Within DFT (r2SCAN), Sc5As4Se in I4/m is found to have a bulk modulus of 92 GPa.

Within r²SCANh, hexagonal NaNb₃O₅F₆ in P6₃22 is found to have a calculated direct band gap of 4.68 eV, a calculated band gap with SOC of 4.37 eV, a crystal density of 3.60 g cm⁻³ and an energy above the convex hull of competing phases of 45 meV atom⁻¹.